Computed values

1. InGaZnO$_4$ in the amorphous phase, Zn atom (neighbours O at 1.93, 1.97, 2.13 and 2.26 Å; nearest metal Ga at 2.73 Å; 1.88 Å from the defect) at an O vacancy (charge +1; the missing O was bonded to 1 In, 1 Ga and 1 Zn; nearest metals Zn at 1.9 Å, Ga at 2.0 Å, In at 2.6 Å, Ga at 2.6 Å and In at 2.9 Å): HSE06 on r²SCAN geometries (remark: a learned potential made the glass; it may ionize in a larger cell; this form is never the stable one in HSE06) net s spin on the atom (in its PAW sphere) 0.020 electrons, net p spin on the atom (in its PAW sphere) 0.028 electrons, net d spin on the atom (in its PAW sphere) 0.015 electrons